With HLE17, we obtain for tetragonal HfZrBi (I4mm) a density of states within about 0.2 eV of the Fermi level of 0.948 states/eV per atom and a mean Fermi velocity of 2.805 10⁵ m/s.
With r2SCAN, we obtain for orthorhombic Sn₃TeO₄Br₂ (Amm2) a hole mass (harmonic mean over directions) of 0.736 m_e.
Calculations on a Zrᵢ[0] center in monoclinic ZrVSi₂O₇ (C2) (33 atoms per supercell) with SCAN+rVV10 yield a net spin moment of the cell of 7 μB and a largest spin moment on one atom of 2.622 μB.
Calculations on orthorhombic SrCuO₂ (Cmcm) with r2SCAN+rVV10 yield a density of states within about 0.4 eV of the Fermi level of 0.173 states/eV per atom.
With MACE-MPA-0 (machine-learned potential), we obtain for ScTaO4 (P21) a shear modulus (Hill average) of 93.43 GPa, a Young's modulus (Hill average) of 243.1 GPa, a Poisson's ratio (Hill average) of 0.301, a longitudinal speed of sound in a polycrystal of 6.765 km/s, a transverse speed of sound in a polycrystal of 3.611 km/s and an elastic Debye temperature of 536.8 K.
With SCAN+rVV10, we obtain for Ga substituting for Fe (15-fold site) in Fe5Si3 (P63/mcm) (1 in 20) a density of states within about 0.4 eV of the Fermi level of 0.614 states/eV per atom, a spin polarisation near the Fermi level of -53.88 % and a largest spin moment on one atom of 2.293 μB.
Experiment gives bulk Pt (Fm-3m) a band gap of 0 eV (a metal, no gap). Calculations on the (311) facet of Pt (7.1 Å thick) with HSE12s yield a calculated band gap of 0.00 eV.
Calculations on a V_O[0] center (6-fold site) in cubic Ca₆InO₈ (Fm-3m) (30 atoms per supercell) with r2SCAN yield a mean outward shift of the defect site's first shell of neighbours of 0.149 Å and a largest shift of a host atom of 0.176 Å.
With PBEsol, we obtain for the (100) facet of α-USi₂ (7.7 Å thick) a calculated band gap of 0.00 eV.
Calculations on the (101) facet of tetragonal LaPdBi₂ (P4/nmm) (8.4 Å thick) with SCAN+rVV10 yield a density of states within about 0.2 eV of the Fermi level of 0.664 states/eV per atom.
Calculations on a V_Zn[0] center in orthorhombic CdHgZn₂Te₄ (Pmm2) (pure-element reservoirs, 32-atom supercell) with LDA (remark: doubtful) yield a defect formation energy of 1.53 eV.
As measured, CsBr (Pm-3m) has an ionisation energy of 7.29 eV (photoelectric threshold). With HSE06, we obtain for the (11-20) surface of CsBr (P63/mmc) (12.4 Å film) an ionization potential of 5.81 eV.
Calculations on orthorhombic RuB₂ with r2SCAN+SOC yield a density of states within about 0.4 eV of the Fermi level of 0.228 states/eV per atom.
Calculations on a Cd_In center in rhombohedral InAl₃P₄ (R3m) (1 in every 4 substituted) with LDA (remark: doubtful: the moment doesn't fit the electron count, so bands are partly filled on this k-mesh) yield a net spin moment of the cell of 0.557 μB and a largest spin moment on one atom of 0.066 μB.
Calculations on a Ti_Hf center in cubic MgHfFe₄ (F-43m) (1 in every 4 substituted) with r2SCAN (remark: doubtful) yield a lattice constant a of 6.937 Å, a mean distance from the doped site to its 16 nearest neighbours of 2.895 Å and a change in volume per atom of -1.821 %.
With WC, we obtain for the (100) surface of Cs2TlVSe4 (I-42m) (12.7 Å film) an ionization potential of 5.17 eV.
Calculations on a (110) film of RuNi2Cu2Al5 (about 8 Å thick (on the ordered crystal's own axes), with Pt for the outermost Al) with r2SCAN yield a calculated band gap of 0.00 eV.
Calculations on a (11-20) film of ScInAl (approximately 14 Å thick, with Cd on the outermost Al sites) with N12 yield a work function of 4.00 eV.
With r2SCAN, we obtain for the (10-11) facet of rhombohedral W₇Co₆ (R-3m) (8.1 Å thick) a surface energy of 3.58 J/m².
With LDA, we obtain for tetragonal Mn₂Co₄ZnIn (P4/mmm) a volume of 11.5 Å³ per atom.
Calculations on a (11-20) film of Ba₆Pd₂Zn (roughly 8 angstroms thick, using the ordered phase's crystallographic axes) with PBEsol yield a density of states within about 0.2 eV of the Fermi level of 0.908 states/eV per atom.
With HSE06, we obtain for the (100) facet of tetragonal In₄GaAsSb₄ (I-4m2) (9.0 Å thick) an electron affinity of 3.75 eV.
With HISS, we obtain for the (100) facet of orthorhombic Zr₂BN (Cmcm) (8.3 Å thick) (remark: doubtful: it includes the strain energy of another functional's geometry) a surface energy of 2.89 J/m².
Calculations on a neutral B interstitial in Mg2IrCu3 (R-3m) (24-atom cell) with mBEEF yield a density of states within about 0.4 eV of the Fermi level of 0.329 states/eV per atom.